DFT results

DFT-HSE06 gives NaHg2GaS4 [I-42m] (on the lattice of AgHg2GaS4) a calculated direct gap Eg,dir of 1.918 eV.

r2SCAN+SOC gives Sn2Si4C5Ge [Pmm2] (at 15 GPa) an electronic density of states near the Fermi level (within about 0.4 eV) of 0.079 states/eV per atom.